Crystal & Case & Method & Remark & Result \\
\hline
amorphous SiO2 with 4.1 OH per nm² & reaction O-H* + MoO2Cl2 → O-MoO2Cl* + HCl at a full inhibitor layer of methanesulfonic acid (bound by MeSO3H + OH* → CH3SO3* + H2O; 3.4 per nm²), 1.45 nm² cell, gas at 10 Pa & transition-state theory on r²SCAN+rVV10 & not checked against measurements; one patch of a glass that a learned potential made; the slab has a lower form; with estimated vibrations & log10 of the net rate per site in s⁻¹, ignoring competing reactions (250 °C) -14.8; log10 of the net rate per site in s⁻¹, ignoring competing reactions (400 °C) -11.6; log10 of the net rate per site in s⁻¹, ignoring competing reactions (550 °C) -9.5 \\
non-crystalline Si₃N₄ with 4.3 surface NH₂ and 4.3 surface NH per square nanometer & reaction N-H* + SiMe3Cl → N-SiMe3* + HCl (SiMe3Cl = chlorotrimethylsilane), at a gas pressure of 10 Pa, in a 1.16 nm² simulation cell & transition-state theory on ωB97M-V//r²SCAN+rVV10 & r2SCAN+rVV10 missed its lab check on sticking probabilities; its edge-sharing tetrahedra may be unusually reactive; one patch of a glass that a learned potential made; the adsorbed by-product has given its proton to another atom; the slab has a lower form & log10 of the net rate per site in s⁻¹, ignoring competing reactions (150 °C) -8.0; log10 of the net rate per site in s⁻¹, ignoring competing reactions (250 °C) -6.8; log10 of the net rate per site in s⁻¹, ignoring competing reactions (350 °C) -6.0; log10 of the net rate per site in s⁻¹, ignoring competing reactions (450 °C) -5.3 \\
Ru (0001), bare & reaction Ru(chd)(CO)3 → Ru(chd)(CO)3* (between the inhibitors; Ru(chd)(CO)3 = tricarbonyl(1,3-cyclohexadiene)ruthenium) at a full inhibitor layer of ethanol (bound by EtOH → C2H5O* + ½ H2; 5.7 per nm²), less one molecule per cell,, at a gas pressure of 10 Pa, in a 1.57 nm² simulation cell & transition-state theory on r²SCAN+rVV10 & not checked against measurements; from a constrained structure, not a true saddle; other bonds change too; the top may be a constrained point on the way into the layer; with estimated vibrations & log10 of the net rate per site in s⁻¹, ignoring competing reactions (150 °C) -5.6; log10 of the net rate per site in s⁻¹, ignoring competing reactions (250 °C) -5.2; log10 of the net rate per site in s⁻¹, ignoring competing reactions (350 °C) -4.9 \\
W (110), bare & reaction HfCp(NMe2)3 → Hf(C5H5)(NMe2)2* + NMe2* (HfCp(NMe2)3 = (cyclopentadienyl)tris(dimethylamido)hafnium) at a full inhibitor layer of 1,3-dimethylimidazol-2-ylidene (bound by IMe → C5H7N2* + ½ H2; 3.4 per nm²), at a gas pressure of 10 Pa, in a 1.48 nm² simulation cell & transition-state theory on rev-vdW-DF2//r²SCAN+rVV10 & not checked against measurements; from a constrained structure, not a true saddle; the final products' energy is unknown; the inhibitors move aside, over an unknown barrier; with estimated vibrations & log10 of the net rate per site in s⁻¹, ignoring competing reactions (150 °C) -65.9; log10 of the net rate per site in s⁻¹, ignoring competing reactions (250 °C) -54.7; log10 of the net rate per site in s⁻¹, ignoring competing reactions (350 °C) -47.0 \\